At the harmonic transition-state theory on RPBE//rev-vdW-DF2 level, chd* → cyclo[CH₂CHCHCHCHCH]* + H* on Mo(110) with 2.7 CH₂CHCH₂ nm⁻² preadsorbed (1.12 nm² cell, chd: 1,3-cyclohexadiene) (remark: the layer rearranges into a higher form than its reference, and a lower one may exist; may be too fast, as any rise to the separated fragments isn't counted; the reactant is unbound in this method, so this means little) shows a log10 of the forward rate constant in s⁻¹ (200 °C) of 11.2, a log10 of the forward rate constant in s⁻¹ (300 °C) of 11.5 and a log10 of the forward rate constant in s⁻¹ (400 °C) of 11.7.
According to harmonic transition-state theory on r2SCAN+rVV10//rev-vdW-DF2, the Langmuir–Hinshelwood step Ir(CH₂CHCH₂)(CO)₃* + O* → Ir(CH₂CCH₂)(CO)₃* + OH* on the (211) surface of Ir precovered with 7.7 O per nm² (1.82 nm² cell) (remark: the same calculation in rev-vdW-DF2 missed its lab check on clean surfaces' barriers; an adsorbed state may be short-lived; it may split as it lands; the barrier may be too high, as the path starts above the reactants' lowest state; may be too fast, as any rise to the separated fragments isn't counted) has a log10 of the forward rate constant in s⁻¹ (200 °C, per site at unit coverages) of -4.9, a log10 of the forward rate constant in s⁻¹ (300 °C, per site at unit coverages) of -1.9 and a log10 of the forward rate constant in s⁻¹ (400 °C, per site at unit coverages) of 0.2.
At the harmonic transition-state theory on r2SCAN+rVV10//rev-vdW-DF2 level, the bond scission (CH₃)₃CNH₂(a) → CH₃C(CH₂)(CH₃)NH₂(a) + H(a) on Ru(0001) with an ethylbenzene adlayer of 1.3 molecules/nm² (1.59 nm² cell, PhEt: ethylbenzene) (remark: the same calculation in rev-vdW-DF2 missed its lab check on clean surfaces' barriers; may be too fast, as any rise to the separated fragments isn't counted) shows a log10 of the forward rate constant in s⁻¹ (200 °C) of 6.5, a log10 of the forward rate constant in s⁻¹ (300 °C) of 7.5 and a log10 of the forward rate constant in s⁻¹ (400 °C) of 8.2.
At the harmonic transition-state theory on RPBE//rev-vdW-DF2 level, SiFI₂* dissociation to SiI₂* and F* on NiSi(010) with mixed Ni/Si termination (indexed with b < a < c) (remark: further bonds break past the saddle) shows a log10 of the forward rate constant in s⁻¹ (200 °C) of 5.4, a log10 of the forward rate constant in s⁻¹ (300 °C) of 6.6, a log10 of the forward rate constant in s⁻¹ (400 °C) of 7.5 and a log10 of the backward rate constant in s⁻¹ (300 °C, per site at unit coverages) of 0.2.
At the harmonic transition-state theory on RPBE//rev-vdW-DF2 level, bond cleavage in NH₃* to yield NH₂* and H* on Rh(211) with an acetylacetonate adlayer of 1.7 ligands nm⁻² (1.78 nm² cell, acac: acetylacetonate) shows a log10 of the forward rate constant in s⁻¹ (200 °C) of 1.9, a log10 of the forward rate constant in s⁻¹ (300 °C) of 3.9, a log10 of the forward rate constant in s⁻¹ (400 °C) of 5.2 and a log10 of the backward rate constant in s⁻¹ (300 °C, per site at unit coverages) of 2.2.